Computed values

| compound | symmetry | case | method | remark | highest Γ-point phonon frequency [cm^-1] |
|---|---|---|---|---|---|
| YCoF₆ | R3̄ | - | PET-OMat-S (machine-learned potential) | without LO-TO splitting | 568 |
| Al₄NbC₅ | I4/m | - | SevenNet-l3i5 (machine-learned potential) | without LO-TO splitting | 741 |
| C₄HAs₅ | P2₁/c | - | rVV10 | without LO-TO splitting | 3006 |
| SrNbB4 | P6/mmm | - | PET-OMat-S (machine-learned potential) | without LO-TO splitting | 746 |
| Sc₂N₃ | P3̄m1 | - | PET-OMat-S (machine-learned potential) | without LO-TO splitting | 466 |
| CdZn₅Ga₄ | R3̄m | - | PBEsol | without LO-TO splitting | 224 |
| Mo₂Co₃Al | P4/mmm | - | PET-OMat-S (machine-learned potential) | without LO-TO splitting | 349 |
| TlCdSbBr₆ | P312 | - | r2SCAN | without LO-TO splitting | 165 |
| WMo4C3 | I4/mcm | - | PET-MAD-S 1.6 (machine-learned potential) | without LO-TO splitting | 585 |
| C₁₀H₄F₃NO₂S | P2₁/c | at 6 GPa | HSE06+D3(BJ) | without LO-TO splitting | 3366 |
| Ta₆FeC₃S₆ | C2/m | - | MACE-MPA-0 (machine-learned potential) | without LO-TO splitting | 572 |
| InMnOSe | P4/nmm | - | PET-OMat-S (machine-learned potential) | without LO-TO splitting | 432 |
| Ba₅Zn₆ | P6̄m2 | - | PBEsol | without LO-TO splitting | 182 |
| Nb₂VW | P4/mmm | - | PBEsol | without LO-TO splitting | 265 |
| ReCoGe | P6̄2m | - | PBEsol | without LO-TO splitting | 339 |
| KBiSTe | R3m | - | optPBE-vdW | without LO-TO splitting | 199 |
| PbMgZn₂Te₄ | P3m1 | - | PBEsol | without LO-TO splitting | 263 |
| Mo₅Cr₃ | Cmmm | - | MACE-MPA-0 (machine-learned potential) | without LO-TO splitting | 257 |
| In₄Al₃NAs₆ | R3m | - | PET-OMat-S (machine-learned potential) | without LO-TO splitting | 488 |
| Cu2Hf3Si4 | C2/m | - | PET-OMat-S (machine-learned potential) | without LO-TO splitting | 439 |
| Ti2Ir2Co2CdGa | P-4m2 | - | PBEsol | without LO-TO splitting | 299 |
| C₁₀H₂₄Cu₂N₄O₈ | P1̄ | - | PET-OMat-S+D3(BJ) (machine-learned potential) | not the ground state; without LO-TO splitting | 3104 |
| Ba₃In₂Bi₄ | C2/m | - | PET-OMAD-S (machine-learned potential) | without LO-TO splitting | 126 |
| Co₅Fe₃ | Cmmm | - | LDA | without LO-TO splitting | 329 |